Calculations on matlockite-type SrClF with an optimally tuned hybrid (PBE-based) yield a tuned short-range exact-exchange mixing parameter of 46.5 % and a spread Ω of the Wannier function used in the optimal tuning of 1.54 Å².
Calculations on tetragonal BiAl2P [I-42d, No. 122] with an optimally tuned hybrid (PBE-based) yield a tuned short-range exact-exchange mixing parameter of 28.7 % and a spread Ω of the Wannier function used in the optimal tuning of 4.26 Å².
With an optimally tuned hybrid (PBE-based), we obtain for chalcopyrite CdSiAs2 a tuned short-range exact-exchange mixing parameter of 25.2 % and a spread Ω of the Wannier function used in the optimal tuning of 3.62 Å².
Calculations on tetragonal Hg2CuBS4 [I-4, No. 82] with an optimally tuned hybrid (PBE-based) yield a tuned short-range exact-exchange mixing parameter of 23.2 % and a spread Ω of the Wannier function used in the optimal tuning of 2.39 Å².
With an optimally tuned hybrid (PBE-based), we obtain for rhombohedral RbSbF6 [R-3, No. 148] a tuned short-range exact-exchange mixing parameter of 41.8 % and a spread Ω of the Wannier function used in the optimal tuning of 0.99 Å².
With an optimally tuned hybrid (PBE-based), we obtain for BaO3 [Aea2] a tuned short-range exact-exchange mixing parameter of 39.4 % and a spread Ω of the Wannier function used in the optimal tuning of 2.75 Å².
With an optimally tuned hybrid (PBE-based), we obtain for CdSb-type ZnAs a tuned short-range exact-exchange mixing parameter of 23.3 % and a spread Ω of the Wannier function used in the optimal tuning of 4.49 Å².
Calculations on Cs2GeTe4 [Pnma] with an optimally tuned hybrid (PBE-based) yield a tuned short-range exact-exchange mixing parameter of 37.3 % and a spread Ω of the Wannier function used in the optimal tuning of 3.40 Å².